Compound & System & Method & Remark & Result \\
\hline
B1-phase Al$_{0.67}$Sc$_{0.33}$N with Mg occupying 2.08% and Si occupying 2.08% of cation sites & relaxed lattice parameters and positions (zero stress), one Al$_{30}$Sc$_{16}$SiMgN$_{48}$ SQS, no configurational averaging & LDA & not checked against measurements & unit-cell parameter a 4.177 Å \\
B1-phase AlN with Ga occupying 4.17% and Gd occupying 4.17% of cation sites & relaxed lattice parameters and positions (zero stress), one Al$_{44}$Ga$_2$Gd$_2$N$_{48}$ SQS, no configurational averaging & PBEsol & not checked against measurements & unit-cell parameter a 4.109 Å \\
Lu-substituted GaN in the layered hexagonal phase, kept flat, with Lu at 33.3% cation-site occupancy & film constrained in plane to the (0001) net of the wurtzite phase, equibiaxial strain -1%, alloy modeled by one Ga$_{32}$Lu$_{16}$N$_{48}$ SQS & r2SCAN & not checked against measurements & unit-cell parameter a 3.331 Å; lattice parameter c 5.230 Å \\
holmium-doped HfO$_2$ in the polar Pca2_1 phase, Ho on 18.8% of cation sites with compensating V_O on 4.69% of O sites & relaxed lattice parameters and positions (zero stress), one Hf$_{26}$Ho$_6$O$_{61}$ SQS, no configurational averaging & HSE06 & not checked against measurements; the polar phase is strongly distorted & unit-cell parameter a 5.224 Å; lattice parameter b 5.111 Å; lattice parameter c 5.135 Å \\